r2SCAN meta-GGA gives RbScTe2 [R-3m] (+0.5% uniaxial strain along [1-100]) a total (electronic + ionic) dielectric constant of 13.9.
HSE06 hybrid DFT gives Ti5Al [Cmmm] an electronic density of states near the Fermi level (within about 0.2 eV) of 0.832 states/eV per atom.
r2SCAN+rVV10 predicts that LuInAl2O6 [P-3m1] has a directionally averaged hole effective mass (harmonic mean) of 1.837 m_0.
DFT-LDA predicts that InBiTe2 [R3m] (remark: without LO-TO splitting) has a highest phonon wavenumber at q = 0 (without LO–TO splitting) of 120 cm-1.
HSE06 hybrid DFT gives ordered Sn0.25Ge0.75S2 [P1] a volume per atom of 26.7 Å3/atom.
MACE-MPA-0 (machine-learned potential) gives SrCa4Bi2O2 [Pmm2] a speed of sound (shear waves, polycrystal) of 2.357 km/s and a Debye characteristic temperature from elastic data of 262.7 K.
r2SCAN meta-GGA gives L12 Pt3Ni [Pm-3m] (+6.75% shear strain between [110] and [001]) a lowest optical phonon frequency at Γ (imaginary shown as negative) of 103.1 cm-1.
DFT (PBEsol) predicts that BeAg2GeO4 [I-4] has an electron effective mass of 0.28 m_0.